When a (331)-oriented surface of Lu2Mn2O7 [Fd-3m] is calculated with r2SCAN+U (remark: may be polar), the surface energy is 1.7 J/m².
We ran Meep, on r2SCAN on WRe3Ru2B9 [P63mc] and found that its wire-grid extinction ratio at 248 nm is 40.3 dB and its wire-grid transmittance at 248 nm is 41 %.
When InGeSe [R-3m] is calculated with HSE06+D3, the formation energy is -0.4 eV per atom.
We ran HSE06+D3 on HfNbN3 [R-3] and found that its calculated band gap is 2.6 eV.